compound  system  theory  remark  zinc 2p core-level binding energy minus its mean value in the film without defects [eV]
low-density a-InGaZnO4 model with ρ = 5.24 g·cm⁻³  Zn atom (neighbours O at 1.93, 1.96 and 2.00 Å; H at 1.62 Å; nearest metal Ga at 2.95 Å; 1.62 Å from the defect) at an O vacancy holding one H (charge +1; as H on metal; the missing O was bonded to 1 Ga and 2 Zn; nearest metals Ga at 1.6 Å, Zn at 2.0 Å, Zn at 2.1 Å, Zn at 3.4 Å and Ga at 3.6 Å)  LAK ΔSCF on r2SCAN geometries  not checked against measurements; a learned potential made the glass; without the cell's charged background, about 0.2 eV higher per unit of positive charge  0.16